Calculated properties

According to DFT (PBE), Zr3WRu2Si3 (Amm2) has an electronic DOS in a window of about ±0.2 eV centered on the Fermi energy of 0.392 states/eV per atom. According to DFT (PBEsol), bcc Fe (Im-3m) has an electronic DOS in a window of about ±0.2 eV centered on the Fermi energy of 0.926 states/eV per atom, an average Fermi velocity of 4.075 10⁵ m/s, a spin polarization P close to the Fermi level of 47.61 % and a largest single-site spin moment (m_max) of 2.226 μ_B. Experiment gives it an ordered moment of 2.2 μB (bcc, for Fe, 0 K, neutron diffraction). At the DFT (PBE) level, the delta′-niobium(III) nitride(10-10) surface (5.1 Å thick) shows an electronic DOS in a window of about ±0.2 eV centered on the Fermi energy of 0.760 states/eV per atom. According to optB88-vdW, the (10-10) surface of CoNi (R-3m) (5.6 Å film) has an electronic DOS in a window of about ±0.2 eV centered on the Fermi energy of 1.464 states/eV per atom, a spin polarization P close to the Fermi level of -79.33 % and a largest single-site spin moment (m_max) of 1.864 μ_B.